crystal  symmetry  functional  remark  ΔE_mix vs. Cm Y3GaAlN5 and Cm Sc3GaAlN5 [meV per atom]
AlGaSc2YN5  Cm, monoclinic  PBE  doubtful: it includes the strain energy of another functional's geometry  26.98